First-principles data

HSE06 on r²SCAN+rVV10 geometries gives antipolar o-Hf<sub>0.5</sub>Zr<sub>0.5</sub>O<sub>2</sub> (Pbca) with 6.25% Sc cation substitution compensated by 1.56% vacancies on the O sublattice (epitaxial constraint: polar phase (001), biaxial strain -3%, orientation of lowest energy for this phase, 1 SQS, Hf<sub>15</sub>Zr<sub>15</sub>Sc<sub>2</sub>O<sub>63</sub>) (remark: not checked against measurements) a highest filled level relative to the polar Pca21 film's (aligned at the anions) of -0.23 eV and a lowest empty level relative to the polar Pca21 film's (aligned at the anions) of -0.11 eV. HSE06 on r²SCAN+rVV10 geometries gives tetragonal (P42/nmc) HfO2 with Mg on 3.12% of the cation sites and compensating vacancies on 1.56% of the O sites (clamped to the polar phase's (111) plane at +3% biaxial strain, in its own lowest orientation, one quasi-random Hf31MgO63 cell) (remark: not checked against measurements; the tetragonal cell is distorted, and is tetragonal only on average) a highest filled level relative to the polar Pca21 film's (aligned at the anions) of 0.00 eV and a lowest empty level relative to the polar Pca21 film's (aligned at the anions) of 0.35 eV. HSE06 on r²SCAN+rVV10 geometries predicts that the polar Pca2₁ phase of ZrO<sub>2</sub> with 6.25 cat.% Si (epitaxial constraint: polar phase (111), biaxial strain +1%, orientation of lowest energy for this phase, 1 SQS, Zr<sub>30</sub>Si<sub>2</sub>O<sub>64</sub>) (remark: not checked against measurements; the polar phase is strongly distorted; the best-oriented polar phase is strongly distorted) has a highest filled level relative to the polar Pca21 film's (aligned at the anions) of 0.00 eV and a lowest empty level relative to the polar Pca21 film's (aligned at the anions) of 0.00 eV. HSE06 on r²SCAN+rVV10 geometries predicts that Hf<sub>0.5</sub>Zr<sub>0.5</sub>O<sub>2</sub> in the antipolar Pbca structure with a cation-site Ti doping level of 6.25% (epitaxial constraint: polar phase (111), biaxial strain -2%, orientation of lowest energy for this phase, 1 SQS, Hf<sub>15</sub>Zr<sub>15</sub>Ti<sub>2</sub>O<sub>64</sub>) (remark: not checked against measurements) has a highest filled level relative to the polar Pca21 film's (aligned at the anions) of -0.12 eV and a lowest empty level relative to the polar Pca21 film's (aligned at the anions) of -0.10 eV. HSE06 on r²SCAN+rVV10 geometries predicts that antipolar o-ZrO<sub>2</sub> (Pbca) with 3.12% Ca cation substitution compensated by 1.56% vacancies on the O sublattice (epitaxial constraint: polar phase (111), biaxial strain +1%, orientation of lowest energy for this phase, 1 SQS, Zr<sub>31</sub>CaO<sub>63</sub>) (remark: not checked against measurements) has a highest filled level relative to the polar Pca21 film's (aligned at the anions) of -0.08 eV and a lowest empty level relative to the polar Pca21 film's (aligned at the anions) of 0.09 eV. HSE06 on r²SCAN+rVV10 geometries gives t-phase Hf<sub>0.5</sub>Zr<sub>0.5</sub>O<sub>2</sub> (space group P42/nmc) with 6.25 cation% Ge (epitaxial constraint: polar phase (001), biaxial strain 0%, orientation of lowest energy for this phase, 1 SQS, Hf<sub>15</sub>Zr<sub>15</sub>Ge<sub>2</sub>O<sub>64</sub>) (remark: not checked against measurements; the tetragonal cell is distorted, and is tetragonal only on average) a highest filled level relative to the polar Pca21 film's (aligned at the anions) of -0.12 eV and a lowest empty level relative to the polar Pca21 film's (aligned at the anions) of 0.34 eV. HSE06 on r²SCAN+rVV10 geometries gives Y-doped monoclinic Hf<sub>0.5</sub>Zr<sub>0.5</sub>O<sub>2</sub> (P21/c) with Y on 6.25% of cation sites and charge-compensating vacancies on 1.56% of O sites (epitaxial constraint: polar phase (001), biaxial strain -3%, orientation of lowest energy for this phase, 1 SQS, Hf<sub>15</sub>Zr<sub>15</sub>Y<sub>2</sub>O<sub>63</sub>) (remark: not checked against measurements) a highest filled level relative to the polar Pca21 film's (aligned at the anions) of -0.12 eV and a lowest empty level relative to the polar Pca21 film's (aligned at the anions) of 0.21 eV. HSE06 on r²SCAN+rVV10 geometries predicts that tetragonal (P42/nmc) HfO2 with uncompensated vacancies on 3.12% of the O sites (clamped to the polar phase's (001) plane at 0% biaxial strain, in its own lowest orientation, Hf32O62 cell) (remark: not checked against measurements) has a highest filled level relative to the polar Pca21 film's (aligned at the anions) of 0.27 eV and a lowest empty level relative to the polar Pca21 film's (aligned at the anions) of 0.31 eV.